Calculated properties

Within HSE06, Ta in an interstitial position (Taᵢ) in Ga₇AlAs₈ (space group F-43m) (atomically ordered alloy) is found to have a shortest Ta–Ga bond length, q = +2 of 2.68 Å, a shortest Ta–Ga bond length, q = +1 of 2.54 Å and a shortest Ta–Ga bond length, q = 0 of 2.52 Å.